First-principles data

r2SCAN+rVV10 run on KAg2BiS3 in P-1 finished: formation energy = -0.54 eV atom⁻¹
r²SCAN run on FeIr8 in I4/mmm finished: G-modulus = 205 GPa, E = 512 GPa